{"compound": "gas-phase bond cleavage in PbF3⁻ yielding PbF2 + F⁻", "method": "ωB97M-V//ωB97X-D3(BJ)", "remark": "not checked against measurements", "dissociation energy at 0 K [eV]": 3.11}
{"compound": "amorphous InGaO_x (In/Ga = 3/1)", "system": "O atom (bonded to 3 In and 1 Ga; 3.04 Å from the defect) at interstitial H (charge -1; as H on metal; nearest metals In at 1.8 Å, In at 2.0 Å, Ga at 2.4 Å, In at 2.9 Å and In at 3.5 Å)", "method": "DFT-r2SCAN", "remark": "such values missed their lab check; a learned potential made the glass; usually not the lowest form at this charge; includes a lasting rearrangement of the glass", "¹⁷O quadrupole coupling constant (C_Q) [MHz]": 3.27, "η_Q": 0.34}
{"compound": "bare Ru(0001)", "system": "reaction [C6H15O3Si]* + Hf(NEtMe)4 → NEtMe* + [C6H15O3Si]Hf(NEtMe)3* (Hf(NEtMe)4 = tetrakis(ethylmethylamido)hafnium) at a full inhibitor layer of trimethoxy(propyl)silane (bound by Si(nPr)(OMe)3 → SiC6H15O3* + ½ H2; 1.9 per nm²), 1.57 nm² cell", "method": "r2SCAN+rVV10", "reacting Hf–O bond distance at the saddle point [Å]": 2.34, "reacting Hf–N bond distance at the saddle point [Å]": 2.80, "reacting N–Ru bond distance at the saddle point [Å]": 2.28}
{"compound": "gaseous WCl4", "system": "name: tungsten tetrachloride", "method": "ωB97M-V//ωB97X-D3(BJ)", "remark": "the singlet is spin-contaminated, so the true gap is probably about twice this", "ΔE(triplet → singlet) excluding zero-point energy [eV]": 0.31}
{"compound": "amorphous InGaO_x (In/Ga = 1/2)", "system": "Ga atom (with a share of the trapped electrons; neighbours O at 1.86, 1.96, 2.01 and 2.14 Å; nearest metal In at 2.91 Å; 1.93 Å from the defect) at an O vacancy (charge 0; the missing O was bonded to 1 In and 3 Ga; nearest metals In at 1.8 Å, Ga at 1.9 Å, Ga at 2.3 Å, Ga at 2.3 Å and Ga at 3.2 Å)", "method": "r2SCAN ΔSCF", "remark": "not checked against measurements; a learned potential made the glass", "Ga 2p BE shift vs. mean Ga BE of the defect-free film [eV]": -0.37}
{"compound": "the gas-phase dissociative electron attachment e⁻ + Si(vinyl)Cl2 → Si(vinyl)Cl⁻ + Cl", "method": "CCSD(T)//ωB97X-D3(BJ)", "remark": "not checked against measurements", "E_th (thermochemical, 0 K) [eV]": 2.07}
{"compound": "C vacancy near the interface of SiO2 on 4H-SiC(11-20)", "system": "3.8 Å into the 4H-SiC from interface 2, at a site bonded to 4 Si", "method": "DFT-HSE06", "remark": "one site in one model; includes a wider rearrangement of the stack; this method missed its lab check", "+2/0 CTL referenced to the 4H-SiC VBM [eV]": 1.19, "+2/0 ionization level below the CBM of 4H-SiC [eV]": 1.95, "(+2/0) charge transition level above the VBM of amorphous SiO2 [eV]": 3.31, "depth of the (+2/0) defect level below the conduction band edge of amorphous SiO2 [eV]": 4.16}
{"compound": "oxygen vacancy near the Al2O3/GaN(0001) interface", "system": "4.8 Å into the amorphous Al2O3 from interface 1, the Ga face, (0001), of GaN against Al2O3, total charge 0, reaction: the O vacancy + H2 → 2 H on its cations", "method": "r2SCAN + harmonic transition-state theory", "remark": "one path at one site in one model; only H's modes are counted; no tunnelling; not checked against measurements", "factor by which the forward reaction is faster with hydrogen than with deuterium at 125 °C": 2.3, "factor by which the forward reaction is faster with hydrogen than with deuterium at 400 °C": 2.1, "deuterium kinetic isotope effect (k_H/k_D) for the backward reaction at 125 °C": 1.9, "deuterium kinetic isotope effect (k_H/k_D) for the backward reaction at 400 °C": 1.6}
{"compound": "alpha-quartz silica", "space_group": "P3_221", "system": "C on the Si site complexed with Ge on the Si site, charge 0, atom: Ge with 4 O at 1.74 to 1.77 Å, part of the defect", "method": "HSE06 ΔSCF on r2SCAN geometries", "remark": "such values missed their lab check", "Ge 2p core-level binding energy shift relative to substitutional Ge on the Si site in charge state 0 [eV]": 0.17}
{"compound": "nitrogen-on-oxygen substitutional defect in InGaZnO4 (amorphous, low density, 5.53 g/cm³)", "system": "at an O site originally bonded to Zn at 1.96 Å, In at 2.05 Å, In at 2.07 Å, Fermi level at the conduction band minimum, against ½N2 and ½O2", "method": "DFT-HSE06", "remark": "a learned potential made the glass; not checked against measurements, and a related check on crystals missed; one site in one model; includes a lasting rearrangement of the glass", "energy required to form the defect in charge state +1 [eV]": 5.93}
{"compound": "beta-silicon nitride", "system": "Au on the Si site, net spin 1 μB at charge 0 and 0 μB at charge -1", "method": "DD-r2SCAN", "remark": "the spin is unsure; from an extrapolated curve; such barriers missed their lab check, and real ones can be far lower", "classical barrier for hole capture at charge state -1 (configuration-coordinate diagram) [eV]": 0.69}
{"compound": "hexagonal gallium nitride", "system": "Au on the Ga site", "method": "DD-RSH-CAM", "full width at half maximum of the emission band at 300 K for hole capture at charge -1 [eV]": 0.43}